1. Nb2N (space group P-31m), Cu migration by the vacancy mechanism, on Nb's site, paired with a vacancy of Nb, rich limits set by the pure elements or spontaneous vacancies, ignoring other compounds: r²SCAN (remark: this method missed its lab check; diffusion in real samples may be far faster) activation energy of diffusion with equilibrium vacancies, Nb-rich 5.59 eV, activation energy of diffusion with equilibrium vacancies, N-rich 4.01 eV
2. thermal atomic layer deposition of NiSi from Ni(CH2CHCH2)2 followed by SiH4 on the mixed Ni/Si-terminated NiSi(111) surface, doses: 10 Pa for 2 s then 100 Pa for 10 s, with 5 s purges: a mean-field microkinetic model on optB88-vdW//rev-vdW-DF2 (worse than guessing on published processes) (remark: this model missed its lab check; growth from the precursor alone may be false; the model has no sink for the precursor's carbon, so any that stays limits growth; self-limited growth, off the film's composition, with solid C favoured) net areal density of Ni atoms added per cycle at 300 °C 1.7 atoms/nm², net areal density of Si atoms added per cycle at 300 °C 3.4 atoms/nm²
3. amorphous InGaZnO4, Zn atom (neighbours O at 1.90, 1.93, 1.98 and 2.03 Å; nearest metal Ga at 2.99 Å; 2.45 Å from the defect) at interstitial H (charge +1; as a hydroxyl; nearest metals Ga at 2.3 Å, Zn at 2.5 Å, Zn at 2.5 Å, In at 2.6 Å and Zn at 2.7 Å): LAK on r2SCAN geometries (remark: such values missed their lab check; a learned potential made the glass) electric quadrupole interaction constant C_Q(⁶⁷Zn) 21.1 MHz, electric-field-gradient (EFG) asymmetry η 0.34
4. hydrogenated amorphous silicon carbonitride (SiCN:H) with 39% H (modelled as Si36N22C28H54), reaction Si-N + H2S → Si-SH + H-N of one molecule with one Si-N bond, at one 1.77 Å bond picked for a low transition state, with the attacked Si bonded to 2 N and 2 C, and the leaving N to 1 H and 2 Si at angles of 116° and 118° to the bond: r2SCAN+rVV10 (remark: the glass is a bond-switching model) zero-point contribution to the precursor-state energy (referenced to the gas-phase molecule and pristine glass) 0.06 eV
5. the gas-phase reaction Al(CH3CH(CH2)CH3)2(EtCp) → Al(CH3CH(CH2)CH3)(EtCp)(CH3) + CH3CHCH2: PBE0-D3(BJ) (remark: a bond opens before this saddle, over an unknown barrier) absolute value of the TS imaginary frequency 446 1/cm, dTS(C–C) of the breaking bond 2.153 Å, Al-C bond length in the transition state (breaking bond) 2.033 Å, Al-C separation at the saddle point for the nascent bond 2.161 Å
6. dissociative attachment process e + NHCl2 → Cl + NHCl⁻ in the gas phase: r2SCAN-D4//ωB97X-D3(BJ) (remark: not checked against measurements) thermochemical reaction threshold ΔE(0 K) 0.82 eV
7. N(CH3)2(a) → CH3NCH2(a) + H(a) on HfN(100)-Hf/N: RPBE//rev-vdW-DF2 (remark: the program warned about an electronic state; the barrier may be too low, as DFT didn't follow the whole path) transition-state energy relative to the adsorbed reactant 0.99 eV
8. Ru(0001), with a quarter layer of O in hcp hollows (2×2), I atom (in ISi; bonded to Si) of reacted SiI4 (split into ISi (on O and Ru) and 3 × I (on Ru)), coverage 0.99 per nm²: RPBE ΔSCF on r2SCAN+rVV10 geometries (remark: not checked against measurements; other products may be lower) I 3d5/2 XPS chemical shift referenced to I bonded to Si in the free SiI4 molecule after addition of the adsorbate-free surface's work function -1.86 eV
9. nitrogen incorporated substitutionally at one site in the highest atomic plane of the stepped iridium (211) surface, optimized geometry has N off its nominal site: r2SCAN+rVV10 on rescaled rev-vdW-DF2 geometries (remark: the same calculation in rev-vdW-DF2 missed its lab check on pure metals) substitution energy of N for Ir (N referenced to gas-phase NH3 minus 3/2 H2, Ir to solid Ir) 1.07 eV, segregation energy relative to the equivalent site 4.6 Å below the surface (negative if this site is favored) -3.66 eV
10. AlHI(a) → AlI(a) + H(a) on IrAl(110)-Al/Ir: harmonic transition-state theory on rev-vdW-DF2 (remark: this method missed its lab check on barriers; a bond is so stretched that an adsorbate may be little more than its pieces) log10 of the rate constant of the forward reaction in s⁻¹ at 200 °C 12.2, log10 of the rate constant of the forward reaction in s⁻¹ at 300 °C 12.3, log10 of the rate constant of the forward reaction in s⁻¹ at 400 °C 12.5
11. α-quartz silicon dioxide (space group P3221, #154), Ir incorporated on the Si sublattice, net spin moment: 3 μB for charge 0, 2 μB for charge -1, metastable defect configuration for charge -1: HSE06 mass-weighted structural difference ΔQ = (Σ mi ΔR_i²)^½ between charge states 0 and -1 4.00 amu^½ Å, largest single-atom relaxation between charge states 0 and -1 0.51 Å
12. isolated H⁰–Kr⁰ atom pair, lowest-energy electronic solution found, interaction potential in units of the bare nucleus–nucleus Coulomb energy: scalar-relativistic r2SCAN (remark: not checked against measurements) V(r)/[Z₁Z₂e²/(4πε₀r)] at a separation of 1.2 Å 0.0111, V(r)/[Z₁Z₂e²/(4πε₀r)] at a separation of 1.3 Å 0.00872, V(r)/[Z₁Z₂e²/(4πε₀r)] at a separation of 1.4 Å 0.00690, V(r)/[Z₁Z₂e²/(4πε₀r)] at a separation of 1.5 Å 0.00544, V(r)/[Z₁Z₂e²/(4πε₀r)] at a separation of 1.6 Å 0.00425, V(r)/[Z₁Z₂e²/(4πε₀r)] at a separation of 1.8 Å 0.00253
13. amorphous Ga2O3 (a-Ga2O3), Ga atom (bonded to 5 O; 3.74 Å from the defect) at interstitial H (charge -1; as H on metal; nearest metals Ga at 1.6 Å, Ga at 2.2 Å, Ga at 2.5 Å, Ga at 2.6 Å and Ga at 3.2 Å): HSE06 on r2SCAN geometries (remark: such values missed their lab check; a learned potential made the glass; usually not the lowest form at this charge; includes a lasting rearrangement of the glass) ⁷¹Ga C_Q -18.1 MHz
14. an isolated pair of neutral Mg and La atoms, lowest electronic state found: scalar-relativistic r2SCAN excitation energy from the lowest to the next electron configuration found at 1.3 Å 0.29 eV, excitation energy from the lowest to the next electron configuration found at 1.4 Å 0.55 eV, excitation energy from the lowest to the next electron configuration found at 1.5 Å 0.28 eV, excitation energy from the lowest to the next electron configuration found at 1.6 Å 0.10 eV, excitation energy from the lowest to the next electron configuration found at 1.8 Å 0.04 eV, excitation energy from the lowest to the next electron configuration found at 2 Å 0.01 eV
15. freestanding (011)-oriented Hf0.5Zr0.5O2 thin film 8 cation layers thick, cut from the ferroelectric orthorhombic Pca2_1 phase, polar c axis, alternating Hf/Zr planes, F⁻ and H⁺ added to the positive and negative faces respectively, 1 of each per 37 Å² surface cell: r2SCAN+rVV10 (remark: not checked against measurements; sensitive to the arrangement of H; the k-mesh can miss a band edge) IP of the P+ surface 8.28 eV, ionization potential of the negatively polarized surface 5.80 eV, electron affinity (EA) on the face with positive polarisation charge 4.29 eV, χ (P⁻ surface) 1.80 eV, calculated bandgap (counting any surface states) 4.00 eV
16. the reaction Al(acac)I2* → AlI2* + acac* on Al/Rh-terminated RhAl(110), acac: acetylacetonate: r2SCAN+rVV10//rev-vdW-DF2 (remark: this method puts whole depositions too far uphill; an adsorbate has partly split; a pose with a barely broken bond is lower) reaction energy with each species adsorbed separately 1.81 eV
17. gaseous GaCl(NEt2)⁺, singlet, cation of: chloro(diethylamido)gallium: ωB97X-D3(BJ) (remark: the ion is at best metastable) zero-point vibrational energy (ZPVE) 3.826 eV
18. amorphous InZnO_x (In/Zn = 1/3), O atom (bonded to 1 In and 3 Zn; 2.74 Å from the defect) at an O vacancy (charge 0; the missing O was bonded to 1 In and 3 Zn; nearest metals Zn at 1.6 Å, Zn at 1.8 Å, In at 1.9 Å, Zn at 3.1 Å and Zn at 3.2 Å): HSE06 on r2SCAN geometries (remark: such values missed their lab check; a learned potential made the glass; it may ionize in a larger cell) C_Q (e²qQ/h) of ¹⁷O -2.03 MHz
19. B-doped wurtzite AlN with B on 6.25% of cation sites, no applied stress, one SQS realization with cell contents Al45B3N48, uniformly poled (one domain): HSE06 (remark: not checked against measurements) elastic constant C11 419 GPa, elastic constant C12 144 GPa, elastic constant C13 113 GPa, elastic constant C33 394 GPa, elastic constant C44 127 GPa
20. gold (space group Fm-3m, #225), free-standing [110] NW (diameter 1.33 nm), 23-atom repeat unit: RPBE on rescaled r2SCAN geometries (remark: not checked against measurements) excess energy with respect to bulk at 0 K 0.205 eV atom⁻¹, excess energy normalized by the nominal surface area at 0 K 0.60 J/m²
21. otherwise H-terminated Si(001)-(2×1) with nonrebonded SB steps, reaction PH2* + H* → PH* + H2(g) (elimination from an adsorbed fragment; the group's H leaves with the other site's H, and its P atom bonds to that site) at two neighbouring atoms of a step's edge (Si-PH2 and Si-H), 4.73 nm² slab cell: HSE06-D3(BJ)//r2SCAN+rVV10 (remark: not checked against measurements) reaction energy with products at infinite separation 1.24 eV, reaction energy, final state = products on the surface before desorption 1.16 eV, energy of desorption of the gaseous product 0.08 eV
22. amorphous Ga-Zn oxide (Ga:Zn = 1:2), Ga atom (bonded to 4 O; 3.61 Å from the defect) at an O vacancy holding one H (charge +1; as H on metal; the missing O was bonded to 2 Ga and 2 Zn; nearest metals Ga at 1.7 Å, Zn at 2.5 Å, Zn at 2.7 Å, Zn at 3.4 Å and Ga at 3.6 Å): HSE06 on r2SCAN geometries (remark: such values missed their lab check; a learned potential made the glass; includes a lasting rearrangement of the glass; the sign means little, as η is near 1) ⁷¹Ga C_Q -7.5 MHz
23. copper dialuminide (space group I4/mcm, #140), O in an interstitial position, ground-state site, O–Al coordination number 4, oxygen uptake from H2O with H2 evolution: r2SCAN+rVV10 on rescaled r2SCAN geometries (remark: not checked against measurements) dissolution energy neglecting zero-point vibrations -1.63 eV, energy of solution corrected for zero-point vibrations using r2SCAN frequencies -1.86 eV
24. amorphous mixed oxide of indium, gallium and zinc in the atomic proportions 1:2:1, O atom (bonded to 3 Ga at 1.86 to 1.94 Å), pristine structure from quench run 1: r2SCAN with semicore states (remark: such values missed their lab check; a learned potential made the glass) C_Q (e²qQ/h) of ¹⁷O 4.90 MHz
25. m-HfO2 (P21/c) with 50 cat.% Zr filling consecutive cation layers one by one along the polar phase's a axis, variable-cell relaxation to zero stress, Hf16Zr16O64 supercell: HSE06 on r2SCAN+rVV10 geometries calculated bandgap (counting any defect levels) 5.30 eV
26. bixbyite indium(III) oxide (space group Ia-3, #206), Ni incorporated on the In sublattice, In site in a shell of 6 O, mean radius 2.18 Å, charge states +1 and 0 with net moments of 0 μB and 1 μB respectively: HSE06 mass-weighted structural difference ΔQ = (Σ mi ΔR_i²)^½ between charge states +1 and 0 2.25 amu^½ Å, largest single-atom relaxation between charge states +1 and 0 0.26 Å
27. Si-rich antiphase boundary on (0 0 1) with displacement vector 1/3[0 0 -1] in C11b MoSi2: r²SCAN (remark: not checked against measurements) antiphase boundary energy at the chemical potential of elemental Si 2.625 J/m²
28. adlayer of atomic O on Al-terminated γ-TiAl(110), simulation cell of 1.37 nm² in the surface plane: r2SCAN+rVV10//rev-vdW-DF2 (remark: not checked against measurements; the surface itself rearranges; may be far too high, as forms that rebuild the surface were set aside; the slab's lower magnetic state isn't used) average formation energy per adsorbed species at 19.0 per square nanometre, relative to O2 in the gas phase -4.85 eV
29. rutile TiO2 supercell (8 formula units) with 2 Ge substituting for Ti, one quasi-random cell, stress-free, space group Imm2, the ideal rutile cell's axes a ≤ b, single domain at 0 K and fixed strain: LDA (remark: the same calculation in r2SCAN+rVV10 missed its lab check; a very soft mode makes the permittivity uncertain along one axis; functionals disagree on whether it's polar; undoped rutile TiO2 comes out much too soft) smallest principal component of the static permittivity tensor 68.1, middle eigenvalue of ε_static 327, largest principal component of the total (electronic + ionic) static dielectric tensor 374
30. Al2Ti (space group Cmmm), randomly placed Ti vacancies, 6.2 per 100 lattice sites, or 19% of the Ti sites: PBEsol crystal density 3.35 g/cm³, (V − V_perfect)/V_perfect at equal number of lattice sites (uncertainty ≥ 0.5 pp) -1.3 %
31. the reactant complex of the gas-phase reaction Hf(CH3O)3Cp + B(OH)(OSiH3)2 → Hf(OB(OSiH3)2)(CH3O)3 + CpH, singlet; second reactant: a molecular model of boron's hydroxyl; surface modeled: silica: ωB97M-V//ωB97X-D3(BJ) (remark: not checked against measurements) 298 K enthalpy referenced to the isolated reactants -83.5 kJ mol⁻¹
32. amorphous InGaZnO4 with an amorphous SiO2 overlayer, Si atom (bonded to 4 O at 1.60 to 1.65 Å; 2.3 Å from the defect's centre; 0.3 Å into the amorphous InGaZnO4 from the interface) at interstitial H (charge +1; 1.8 Å into the amorphous SiO2 from the interface) in a stack: HSE06 ΔSCF (remark: atoms' shifts narrowly missed their lab check; one small model of the interface; includes a wider rearrangement of the stack; the frozen core made Si's shifts 12% too large in test molecules; includes this model's interface dipole) ΔEB(Si 2p) referenced to the average line position inside the a-SiO2 layer without the defect -0.35 eV